First-principles data

formula & case & functional & remark & electromechanical coupling kt² [%] \\
\hline
(Mg, Ti)-codoped w-Al₀.₆₇Sc₀.₃₃N with Mg on 8.33% and Ti on 8.33% of cation sites & unstressed, disorder represented by a single Al₂₄Sc₁₆Ti₄Mg₄N₄₈ quasirandom cell & r2SCAN+rVV10 & this method missed its lab check; functionals disagree widely & 35.1 \\
(Mg, Zr)-codoped w-Al₀.₇₅Sc₀.₂₅N with Mg on 4.17% and Zr on 4.17% of cation sites & unstressed, disorder represented by a single Al₃₂Sc₁₂Zr₂Mg₂N₄₈ quasirandom cell & r²SCAN & the same calculation in r2SCAN+rVV10 missed its lab check & 17.2 \\
(Mg, Zr)-codoped w-GaN with Mg on 16.7% and Zr on 16.7% of cation sites & (0001) film, in-plane biaxial strain +2%, a single quasi-random Ga₃₂Mg₈Zr₈N₄₈ configuration & LDA & not checked against measurements & 19.7 \\
ZnO (wurtzite), Mg content 33.3% of cation sites & (0001) film, in-plane biaxial strain +1%, a single quasi-random Zn₃₂Mg₁₆O₄₈ configuration & r2SCAN+rVV10 & not checked against measurements & 17.0 \\
cation-deficient wurtzite Al₀.₇₅Sc₀.₂₅N with 2.08% of cation sites vacant to compensate Zr on 6.25% of cation sites & (0001) film, in-plane biaxial strain +2%, a single quasi-random Al₃₂Sc₁₂Zr₃N₄₈ configuration & PBEsol & the same calculation in r2SCAN+rVV10 missed its lab check; functionals disagree widely & 42.6 \\
Ga₀.₇₅Sc₀.₂₅N (wurtzite), B content 12.5% of cation sites & unstressed, disorder represented by a single Ga₃₀Sc₁₂B₆N₄₈ quasirandom cell & PBEsol & not checked against measurements & 12.3 \\
wurtzite GaN with Be on 25% of the cation sites and Hf on 25% of the cation sites & stress-free, one quasi-random Ga24Be12Hf12N48 cell & HSE06 & not checked against measurements & 8.1 \\
(Zn, Si)-codoped w-AlN with Zn on 8.33% and Si on 8.33% of cation sites & (0001) film, in-plane biaxial strain -2%, a single quasi-random Al₄₀Zn₄Si₄N₄₈ configuration & PBEsol & the same calculation in r2SCAN+rVV10 missed its lab check & 3.5 \\
(Zn, Si)-codoped w-AlN with Zn on 16.7% and Si on 16.7% of cation sites & (0001) film, in-plane biaxial strain +2%, a single quasi-random Al₃₂Zn₈Si₈N₄₈ configuration & r2SCAN+rVV10 & this method missed its lab check & 7.5 \\
GaN (wurtzite), In content 4.17% of cation sites & unstressed, disorder represented by a single Ga₄₆In₂N₄₈ quasirandom cell & PBEsol & not checked against measurements & 1.6 \\
AlN (wurtzite), Gd content 33.3% of cation sites & unstressed, disorder represented by a single Al₃₂Gd₁₆N₄₈ quasirandom cell & r2SCAN+rVV10 & this method missed its lab check & 10.2 \\
wurtzite GaN with Sc on 33.3% of the cation sites & (0001) film at +3% biaxial strain, one quasi-random Ga32Sc16N48 cell & r²SCAN & not checked against measurements & 22.9 \\